1. the gas-phase reaction TiCl4 + H2 → TiHCl3 + HCl: r2SCAN-D4//PBE0-D3(BJ) (remark: not checked against measurements) ΔH_rxn at 298 K 180.0 kJ/mol
2. LaF3 surface with (0001) orientation, ligand transfer F* + SiHCl(CH3)2 → Cl* + SiHF(CH3)2, which hands Cl to a top La atom (originally bonded to 9 F), 1.33 nm² surface cell: HSE06-D3(BJ)//r2SCAN+rVV10 (remark: r2SCAN+rVV10 missed its lab check on barriers; includes a rearrangement after desorption) overall energy barrier, desorption included (largest energy rise from any state to any later state) 0.57 eV